First-principles data

YAlO3 (Pnma) was studied in HSE06, where its theoretical widest gap in the density of states around E_F equals 7.375 eV and its theoretical HOMO-LUMO energy gap ΔE_HL equals 7.375 eV. ordered AlAs₀.₃₇₅Sb₀.₆₂₅ (Pm) was studied in HSE06, where its theoretical widest gap in the density of states around E_F equals 1.403 eV and its theoretical HOMO-LUMO energy gap ΔE_HL equals 1.403 eV. A silver atom occupying a tin lattice site in KSn₂I₅ (Fmmm) (1-in-8 replacement) was studied in HSE06, where its theoretical widest gap in the density of states around E_F equals 2.270 eV and its theoretical HOMO-LUMO energy gap ΔE_HL equals 0.000 eV. Within B1WC, Rb₂NiBr₅ (I4mm) is found to have a theoretical widest gap in the density of states around E_F of 1.348 eV, a theoretical HOMO-LUMO energy gap ΔE_HL of 1.348 eV and a maximum atom-resolved spin moment of 0.906 μB. A neutral zinc vacancy (site 1 of 3) in ordered Mg₀.₅Zn₀.₅Se (Cm) (24-atom supercell) was studied in PBEsol (remark: doubtful: it relaxed to a cell whose proportions differ from the given one's by over 8%), where its theoretical widest gap in the density of states around E_F equals 1.665 eV and its theoretical HOMO-LUMO energy gap ΔE_HL equals 0.000 eV. Within HSE06, a neutral barium antisite on the potassium site in K₂BaMnV₂O₈ (P3̄m1) (28-atom supercell) (remark: doubtful) is found to have a theoretical widest gap in the density of states around E_F of 1.760 eV, a theoretical HOMO-LUMO energy gap ΔE_HL of 1.760 eV, a total spin magnetic moment of the cell of 9 μB and a maximum atom-resolved spin moment of 4.141 μB. A neutral interstitial fluorine atom in TiV₂MoO₁₀ (P4) (28-atom supercell) was studied in HSE06, where its theoretical widest gap in the density of states around E_F equals 1.658 eV, its theoretical HOMO-LUMO energy gap ΔE_HL equals 1.042 eV, its total spin magnetic moment of the cell equals 0.999 μB and its maximum atom-resolved spin moment equals 0.723 μB. Within DD-PBE0, a neutral fluorine vacancy in Mg₂PbF₆ (P3̄1m) (27-atom supercell) is found to have a theoretical widest gap in the density of states around E_F of 4.653 eV, a theoretical HOMO-LUMO energy gap ΔE_HL of 3.322 eV, a total spin magnetic moment of the cell of 1 μB and a maximum atom-resolved spin moment of 0.281 μB.